Simulation summary

tetragonal (P42/nmc) ZrO2 with Al on 12.5% of the cation sites and compensating vacancies on 3.12% of the O sites, with the dopants filling adjacent cation planes in turn, normal to the polar phase's a axis, stress-free, Zr28Al4O62 cell
functional: r2SCAN+rVV10
mean Born effective charge on Al atoms: 3.25 e
mean Born effective charge on Zr atoms: 5.29 e
mean Born effective charge on O atoms: -2.60 e

clean Ru(0001), reaction [C4H7O2]* + Ru(EtCp)2 → EtCp* + [C4H7O2]Ru(EtCp)* (Ru(EtCp)2 = bis(ethylcyclopentadienyl)ruthenium) at a full inhibitor layer of butanoic acid (bound by nPrCOOH → C4H7O2* + ½ H2; 6.3 per nm²), supercell area 1.57 nm², p_gas = 10 Pa
functional: transition-state theory on optB88-vdW//r2SCAN+rVV10
remark: not checked against measurements; a structure isn't fully relaxed; a surface atom is drawn up, over an unknown barrier; from a constrained structure, not a true saddle; its electronic state is in doubt; with estimated vibrations
common logarithm of the forward reaction rate coefficient (per second, from the adsorbed state) at 250 °C: -92.4

wurtzite AlN (P63mc), Zr on Al's site, charge +1
functional: HSE06 (partly with r2SCAN force constants) + T-matrix
remark: not checked against measurements; the defect's scattering is probably a little low; a weak resonance can come from the cell's size
ν_res for phonon scattering: 4.0 THz

clean Mo(110), N atom (bonded to N and O, and to 2 Mo of the surface) of intact adsorbed N2O, coverage = 0.89/nm2
functional: r2SCAN ΔSCF on r2SCAN+rVV10 geometries
remark: at best metastable, as a reacted form is lower
binding energy E_b of the nitrogen 1s level with respect to the Fermi energy after calibration to one experimental line: 399.82 eV

otherwise adsorbate-free Si(001) 2×1 surface with one Ge atom in the subsurface directly under the adsorption site, reaction Cl* + H* → HCl(g) (recombinative desorption) at neighbouring atoms of two dimers in one row (Si-Cl and Si-H), 2.36 nm² supercell
functional: r2SCAN+rVV10
ZPE correction to the reaction energy, with separated products as the final state: -0.08 eV

methylated amorphous SiO2 with 2.8 Si-CH3/nm² and 1.4 OH/nm² (model of SiOCH), reaction [C4H9O3P]H* + MoCl5 → [C4H9O3P]MoCl4* + HCl at a full inhibitor layer of butylphosphonic acid (bound by BuPO3H2 + OH* → PC4H10O3* + H2O; 0.7 per nm²), surface cell area 1.45 nm²
functional: HSE06-D3(BJ)//r2SCAN+rVV10
remark: not checked against measurements; one patch of a glass that a learned potential made; the slab may have a lower form
apparent activation energy relative to the separated reactants: -0.66 eV
activation energy from the adsorbed state: 0.86 eV

the product complex of the gas-phase silylation MoBr4 + Si2H6 → Mo(SiH3)Br3 + SiH3Br, triplet
functional: ωB97M-V//ωB97X-D3(BJ)
remark: not checked against measurements
ΔH_298 with respect to the isolated reactants: -26.5 kJ mol⁻¹

cyclo[CCH2CH2CHCHCHCH2CH] ring on Al-terminated CuAl2(001) (θ phase)
functional: RPBE//rev-vdW-DF2
remark: the same calculation in rev-vdW-DF2 missed its lab check
formation energy relative to CH4(g) and H2(g): 9.89 eV

θ-tantalum(III) nitride (P-6m2, #187), tantalum vacancy complexed with silicon replacing tantalum, in the energetically most favorable arrangement on its migration route
functional: PBEsol
remark: not checked against measurements
algebraically smallest eigenvalue of P_ij, the elastic dipole tensor (positive if the crystal expands): -14.2 eV
intermediate eigenvalue of the elastic dipole tensor (positive for lattice expansion): -9.2 eV
largest eigenvalue of the defect force-dipole tensor (positive when the defect expands the lattice): -9.2 eV

α-quartz germanium oxide, interstitial molybdenum atom
functional: r2SCAN
shortest Mo–O bond length, q = 0: 1.94 Å
shortest Mo–O bond length, q = -1: 1.89 Å
shortest Mo–O bond length, q = -2: 1.96 Å

Zr(NMe2)4 adsorbed on bare Cu(111), coverage 0.67 per nm², intact
functional: rev-vdW-DF2
remark: the same calculation in r2SCAN+rVV10 missed its lab check
binding energy to the surface (negative if bound): -1.58 eV

amorphous In-Ga-Zn-O (In:Ga:Zn = 3:1:2), Ga atom (with a share of the trapped electrons; neighbours O at 1.88, 1.88 and 1.94 Å; nearest metal In at 2.84 Å; 1.5 Å from the defect) at an O vacancy (charge 0; the missing O was bonded to 2 In and 1 Ga; nearest metals Ga at 1.5 Å, In at 1.8 Å, In at 2.5 Å, Ga at 3.4 Å and Zn at 3.5 Å)
functional: HSE06 ΔSCF on r2SCAN geometries
remark: not checked against measurements; a learned potential made the glass
gallium 2p core-level binding energy minus its mean value in the film without defects: -0.13 eV

4H-SiC (P63mc), Al on Si's site, 4H polytype, charge -1, on the Si site with 4 C at 1.89 to 1.90 Å
functional: r2SCAN
4-atom average of the C net atomic charge (Bader) at 2.0 Å from the defect center: -2.79 e
11-atom average of the Si net atomic charge (Bader) at 3.1 Å from the defect center: 2.73 e

electron-induced ion-pair dissociation of gaseous Mo(CO)3(NH3) into NH3⁺ and Mo(CO)3⁻
functional: B2GP-PLYP-D3(BJ)//ωB97X-D3(BJ)
remark: not checked against measurements
minimum energy thermochemically required for the reaction at 0 K: 10.09 eV

atomic H adsorbed on InP(100)-(2×2), ending in P dimers with one H each, adsorbate loading of 0.72 per nm²
functional: r2SCAN+rVV10
remark: not checked against measurements; a self-trapped state could be lower; the gap nearly closes, so it's sensitive to the cell and method
binding energy to the surface (negative if bound): -1.62 eV
adsorption energy per half H2 molecule consumed, free H2 as reference: 0.71 eV

Si3N4(0001) (β phase, NH2: 6.0 nm⁻², NH: 6.0 nm⁻²), I atom (bonded to Ti; accepting an H bond from N; one of 4 alike) of intact adsorbed TiI4, coverage = 0.67/nm2
functional: PBEsol ΔSCF on r2SCAN+rVV10 geometries
remark: not checked against measurements; a bond of the surface opens
core-level I 3d5/2 binding-energy shift (relative to I bonded to Ti in gaseous titanium tetraiodide): -3.56 eV